Simulation summary

1. wurtzite AlN, Ge_Al–V_Al center, Q = -1, S = 1/2, point group ~Cs: r2SCAN on HSE06 geometries net spin on all the Al atoms 0.00 electrons, net spin on all the Ge atoms 0.00 electrons, net spin on all the N atoms 1.00 electrons
2. α-Al2O3, Ga_Al–Y_Al center, charge state +1, total spin 1/2, approximate point group C1: DD-PBE0 on HSE06 geometries net spin on all the Al atoms -0.02 electrons, net spin on all the Ga atoms 0.00 electrons, net spin on all the O atoms 1.02 electrons, net spin on all the Y atoms 0.00 electrons